TiB2 [P6/mmm], interstitial C, under 1 bar each of CH4 and H2, if no compound forms; DFT-r2SCAN (remark: not checked against measurements); log10 of the carbon solubility (atoms per host atom) at 100 °C -91.9; log10 of the carbon solubility (atoms per host atom) at 400 °C -48.4; log10 of the carbon solubility (atoms per host atom) at 800 °C -28.0
hexagonal NbN [P-6m2, #187], interstitial carbon atom, C kicks out one N and occupies its site, CH$_4$ and H$_2$ partial pressures of 1 bar each, neglecting compound formation; r2SCAN+rVV10 on rescaled r2SCAN geometries (remark: not checked against measurements); log10 of the carbon solubility (atoms per host atom) at 100 °C -76.6; log10 of the carbon solubility (atoms per host atom) at 400 °C -40.0; log10 of the carbon solubility (atoms per host atom) at 800 °C -22.8
hexagonal Pd$_2$Si [P-62m, #189], interstitial carbon atom, P_CH$_4$ = P_H$_2$ = 1 bar, solid solution only, compounds not considered; RPBE on rescaled r2SCAN geometries (remark: not checked against measurements); log10 of the carbon solubility (atoms per host atom) at 100 °C -41.9; log10 of the carbon solubility (atoms per host atom) at 400 °C -21.1; log10 of the carbon solubility (atoms per host atom) at 800 °C -11.2
cubic Ag [Fm-3m, #225], interstitial carbon atom, P_CH$_4$ = P_H$_2$ = 1 bar, solid solution only, compounds not considered; RPBE on rescaled r2SCAN geometries (remark: the same calculation in r2SCAN missed its lab check on heats of solution); log10 of the carbon solubility (atoms per host atom) at 100 °C -62.8; log10 of the carbon solubility (atoms per host atom) at 400 °C -32.3; log10 of the carbon solubility (atoms per host atom) at 800 °C -18.0